According to LAK on r2SCAN geometries, an In atom (bonded to 6 O; 3.37 Å from the defect) at an O vacancy holding one H (charge +1; as H on metal; the missing O was bonded to 4 In; nearest metals In at 2.1 Å, In at 2.1 Å, In at 2.5 Å, In at 2.9 Å and Zn at 3.7 Å) in a-InGaZnO (In:Ga:Zn = 10:1:1) (remark: such values missed their lab check, which had only other elements; a learned potential made the glass) has a quadrupole coupling C_Q of ¹¹⁵In of -202 MHz.

According to r2SCAN+rVV10, the reaction O-AlMe(OiPr)* + O → O-Al(OiPr)(CH2)* + OH (hydrogen abstraction by a radical; following O-H* + AlMe2(OiPr) → O-AlMe(OiPr)* + CH4; the grafted Al is bonded to one O and one OH of the surface) on hydroxylated α-Al2O3(0001) surface with 15.3 nm⁻² of bridging OH (simulation cell of area 1.37 nm²) (remark: not checked against measurements) has a reaction energy (from the separated reactants to the separated products) of -0.30 eV.

According to harmonic transition-state theory on rev-vdW-DF2, the reaction Hf(cyclo[CCHCHCHCH])(N(CH3)2)3* → Hf(N(CH3)2)3* + cyclo[CCHCHCHCH]* on Si-terminated HfSi(210) (axes b < c < a) (remark: this method missed its lab check on barriers) has a log10 of the backward rate constant in s⁻¹ (300 °C, per site at unit coverages) of 0.5.

According to r2SCAN+rVV10, polar orthorhombic (Pca21) Hf0.5Zr0.5O2 with Al on 6.25% of the cation sites and Ta on 6.25% of the cation sites ((001) film at 0% biaxial strain, one quasi-random Hf14Zr14Al2Ta2O64 cell, single domain, axis 1 the long one and 3 along the polarization as counted from fluorite) (remark: not checked against measurements) has a piezoelectric constant d33,f of a clamped film (along its normal) of -4.22 pm/V.

At the LAK on r2SCAN geometries level, a Ga atom (bonded to 6 O at 1.85 to 2.13 Å) in amorphous In-Ga oxide (In:Ga = 2:1) (defect-free, quenched sample 3) (remark: such values missed their lab check; a learned potential made the glass) shows a quadrupole coupling C_Q of ⁷¹Ga of -13.2 MHz.

At the DFT-PBEsol level, boron interstitial at an ⟨a⟩ edge dislocation with {10-10} glide plane in Zr (zirconium) [P6_3/mmc, hexagonal] (1/3⟨11-20⟩(1-100) slip system, line direction ξ = [0001], 1 defect per 10.2 Å of line length) shows a distance from B to its nearest atom (in the bulk) of 2.32 Å and a Löwdin charge of B (in the bulk) of -0.78 e.

At the hybrid DFT (HSE06) level, Mn_Al in wurtzite aluminum nitride [P6_3mc, hexagonal] (charge +2, spin 1, about C3v symmetry, nucleus: Al with 4 N at 1.89 Å, 5.02 Å from the atom with the most spin) (remark: the isotropic part lacks core polarization) shows a principal ²⁷Al hyperfine value (smallest in size) of -0.34 MHz, a principal ²⁷Al hyperfine value (middle in size) of -0.78 MHz and a principal ²⁷Al hyperfine value (largest in size) of -0.78 MHz.

According to r2SCAN with half a core hole, an O atom (neighbours Ga at 1.95 Å (which has 5 O), Zn at 1.99 Å (4 O), In at 2.13 Å (6 O); 3.48 Å from the defect) at an O vacancy (charge 0; the missing O was bonded to 1 In and 2 Ga; nearest metals In at 1.4 Å, Ga at 2.0 Å, Ga at 2.5 Å, Zn at 3.5 Å and Ga at 3.5 Å) in a-InGaZnO (In:Ga:Zn = 2:3:1) (remark: such values missed their lab check; a learned potential made the glass) has a shift of the onset of the O K-edge absorption (relative to the same atom without the defect) of -0.31 eV and a shift of the centroid of the O K-edge absorption (relative to the same atom without the defect) of 0.04 eV.

According to r2SCAN ΔSCF on r2SCAN+rVV10 geometries, a surface Co atom (bonded to 7 Si, and to Ga of the adsorbate; 0.6 Å below the adsorbate-free surface's top heavy atom) beside reacted GaCl3 (split into Cl2Ga (on Co and Si) and Cl (on Co and Si)) on CoSi2(111) (bare, Si-Co-Si termination) (adsorption density 0.91 nm⁻²) (remark: its lab check passed, but had no case like this; its calibration, in a metal, may not carry over; other products may be lower) has a core-level Co 2p3/2 binding energy (from the Fermi level, calibrated to one measured line) of 778.50 eV.

According to DFT (r2SCAN), Mn_Ti in anatase titanium dioxide (total magnetic moment 4 μB for q = -1 and 5 μB for q = -2) (remark: the carrier changes its orbital on the way; one charge would lose its carrier to a band; the host also self-traps holes; from an extrapolated curve; such barriers missed their lab check, and real ones can be far lower) has a classical capture barrier from the configuration-coordinate curves (hole capture at charge -2) of 0.37 eV and a Marcus capture barrier (hole capture at charge -2) of 0.92 eV.

According to r2SCAN on HSE06 geometries, Ge on Si's site next to Si on N's site in β-Si3N4 [P63/m] (charge +2, spin 1/2, on the N site with 3 Si at a mean 1.74 Å, about Cs symmetry, nucleus: N with 3 Si at 1.72 to 1.79 Å, 2.5 Å from the atom with the most spin, mean of 2 alike) has a quadrupole coupling eQVzz/h of ¹⁴N of -1.24 MHz and a net spin on the atom (in its Voronoi cell) of 0.040 electrons.

At the r2SCAN+rVV10 level, rearranged F-containing amorphous SiO2 after adsorption of 4.1 HF/nm² (cell area 1.45 nm²) (remark: a rebuilt layer, which a real surface needn't reach; one patch of a glass that a learned potential made) shows a number of broken back bonds in the cell of 8.

At the r2SCAN+rVV10//rev-vdW-DF2 level, SiH2Cl2* ⟶ SiHCl2* + H* on a 19.1 nm⁻² Ir-precovered, Si-terminated IrSi(011) surface (b < a < c) (A = 1.57 nm²) (remark: the same calculation in rev-vdW-DF2 missed its lab check on clean surfaces' barriers; the saddle is mainly another motion than the bond's breaking) shows an energy of the transition state relative to the gas-phase reactant of -0.82 eV.

According to DFT (r2SCAN), a Ga atom (bonded to 5 O; 3.76 Å from the defect) at an O vacancy with one H 3.6 Å away (charge -1; as H on metal; the missing O was bonded to 1 In and 2 Ga; the metals nearest to the vacant site are In at 1.5 Å, Ga at 1.7 Å, In at 2.5 Å, Ga at 3.0 Å and Ga at 3.3 Å) in amorphous In-Ga oxide (In:Ga = 1:2) (remark: such values missed their lab check; a learned potential made the glass; metals trap two of the electrons, and in HSE06 such forms are almost never as stable as charge +1; the sign means little, as η is near 1) has a quadrupole coupling C_Q of ⁷¹Ga of -12.1 MHz and a field-gradient asymmetry η of 0.94.

At the hybrid DFT (HSE06) level, a nearest-neighbor Al_Si–Cr_i pair in c-silicon (total magnetic moment 4 μB for q = +1 and 5 μB for q = 0) shows a transition level above valence band (+1/0) of 0.28 eV and a transition level below conduction band (+1/0) of 0.86 eV.

According to PBEsol ΔSCF on r2SCAN+rVV10 geometries, a C atom (in C2H6N; bonded to 3 H and N; one of 2 alike) of reacted Sn(NMe2)4 (split into C6H18N3Sn (on Ge) and C2H6N (on Ge)) on pristine p(2×2)-reconstructed Ge(100) with buckled dimers (adsorption density 0.78 nm⁻²) (remark: not checked against measurements; other products may be lower) has a core-level C 1s binding-energy shift (relative to C bonded to 3 H and N in gaseous Sn(NMe2)4) of -1.15 eV.

According to PBEsol on rescaled r2SCAN geometries, the bound F–vacancy pair, with the vacancy on the Ni site, in intermetallic Ni2Al3 [P-3m1, trigonal] (remark: not checked against measurements) has a log10 of the vacancies per host atom needed to trap half of the F (100 °C) of -13.2, a log10 of the vacancies per host atom needed to trap half of the F (400 °C) of -7.5 and a log10 of the vacancies per host atom needed to trap half of the F (800 °C) of -4.8.

At the DFT (r2SCAN) level, an O atom (bonded to 3 In; 3.04 Å from the defect) at an O vacancy holding one H (charge -1; as H on metal; the missing O was bonded to 2 In, 1 Ga and 1 Zn; nearest metals Ga at 2.1 Å, In at 2.1 Å, Zn at 2.5 Å, In at 2.5 Å and In at 3.6 Å) in a-InGaZnO (In:Ga:Zn = 3:2:1) (remark: such values missed their lab check; a learned potential made the glass; metals trap two of the electrons, and in HSE06 such forms are almost never as stable as charge +1; includes a lasting rearrangement of the glass) shows a quadrupole coupling C_Q of ¹⁷O of 3.81 MHz and a field-gradient asymmetry η of 0.65.

According to DFT (r2SCAN), Si on Al's site near the interface of Al2O3 on Si(001) (3.6 Å deep in a-Al2O3 on the lower Si(001) face, interface 2, 4 O neighbours) (remark: one site in one model; shallow levels aren't counted; includes a wider rearrangement of the stack) has a stable charge across the gap of Si of 1 e.

At the ωB97M-V/SMD//B3LYP-D4 level, TS1 for aqueous OH⁻/N(CH3)4⁺ cleavage of the Si-N bond in the silicon nitride cluster Si(NHSiH3)2(NH2)-NHSiH3 (3 further explicit waters, etchant at 1 mol/L, its parts already together, associative path; at this point: Si-O forms) shows a Si-N Wiberg bond order (bond to the leaving group) of 0.76, an intrinsic atomic orbital charge on the central Si of 1.71 e, an intrinsic atomic orbital charge on the leaving N of -1.17 e and a Si-O Wiberg bond order (forming bond) of 0.15.

According to HISS, Ge_Hf defect near the interface between amorphous HfO2 and the amorphous SiO2 beneath it (distance to interface 2 = 0.1 Å, in a-HfO2, O coordination number 7) (remark: one site in one model; shallow levels aren't counted; includes a wider rearrangement of the stack) has a stable charge with the Fermi level at the VBM of amorphous HfO2 of 2 e and a stable charge with the Fermi level at the CBM of amorphous HfO2 of -2 e.

According to ωB97X-D3(BJ), the post-reactive complex for RuOF4 + Al(CH3)2Cl → RuOClF3 + Al(CH3)2F (ligand exchange, gas phase) (spin-zero state) has a Al-F distance (bond that the reaction forms) of 1.82 Å and a Al-F Mayer bond order (bond that the reaction forms) of 0.55.

According to r2SCAN+rVV10, a single Mn adatom on Ir(111) under 3% of biaxial compression (remark: not checked against measurements) has a hopping diffusion barrier in the easiest direction of 0.149 eV.

At the DFT (r2SCAN) level, an O atom (bonded to 4 In; 3.08 Å from the defect) at an O vacancy holding two H (charge 0; as two H on metals; the missing O was bonded to 1 In and 2 Zn; nearest metals Zn at 1.9 Å, In at 2.1 Å, Zn at 2.1 Å, Zn at 2.8 Å and Zn at 3.0 Å) in amorphous In-Ga-Zn oxide (In:Ga:Zn = 5:1:6) (remark: such values missed their lab check; a learned potential made the glass; includes a lasting rearrangement of the glass) shows a quadrupole coupling C_Q of ¹⁷O of -1.95 MHz and a field-gradient asymmetry η of 0.41.